Computed values

With r²SCAN+D3(BJ), we obtain for tetragonal Rb-Cu-Bi compound RbCu₄Bi₃ [#123] (remark: doubtful) a density of states within about 0.2 eV of the Fermi level of 0.260 states/eV per atom.

Calculations on tetragonal magnesium copper fluoride (MgCu₂F₈) [#97] with PET-MAD-S 1.6 (machine-learned potential) yield a formation energy of -2.11 eV/atom.

Calculations on rhombohedral CaCu₃SiGe₃O₁₂ [#148] with PBE0 yield a magnetic moment of 0.15 μB/atom.

With r²SCAN, we obtain for BaIrF6 [R-3m] (-3% uniaxial strain along [11-20]) a magnetic moment of 0.12 μB/atom.

With r²SCAN, we obtain for monoclinic yttrium scandium gallium nitride (YSc₂Ga₃N₆) [#8] a hole mass (harmonic mean over directions) of 0.758 m_e.

With HSE06, we obtain for trigonal yttrium gallium nitride (YGaN₂) [#164] a calculated band gap of 1.31 eV.

Calculations on orthorhombic Sr-In-Bi compound Sr₂InBi₅ [#65] (+2.25% shear strain between [100] and [010]) with HSE06 yield a density of states within about 0.2 eV of the Fermi level of 0.424 states/eV per atom, an energy relative to the unstrained cell of 1.520 meV/atom and a shear stress of 0.700 GPa.

With r²SCAN, we obtain for tetragonal Ge₈S₃Se₄Te [#123] a density of 5.324 g/cm³, a mean distance to the nearest neighbour of 2.710 Å, a lattice constant a of 3.956 Å, a lattice constant c of 22.33 Å and a mean distance from the Ge site to its 6 nearest neighbours of 2.796 Å.

Calculations on tetragonal vanadium cobalt germanide (VCo₆Ge) [#123] (-0.5% biaxial strain in the (001) plane) with r²SCAN (remark: doubtful) yield a density of states within about 0.2 eV of the Fermi level of 1.010 states/eV per atom, a spin polarisation near the Fermi level of -43.80 % and a largest spin moment on one atom of 1.781 μB.

Calculations on SbB3N2P2 [P3m1] with MACE-MPA-0 (machine-learned potential) (remark: doubtful: it relaxed to a cell whose proportions differ from the given one's by over 8%) yield a lowest optical phonon at the zone centre (negative if imaginary) of 51.98 cm⁻¹.

Calculations on ZnCuAl4O8 [F-43m] (at 4 GPa) with mBEEF yield a magnetic moment of 0.07 μB/atom.

With PET-OMat-S (machine-learned potential), we obtain for MnFe3Pb4 [R3] a formation energy of 0.54 eV/atom.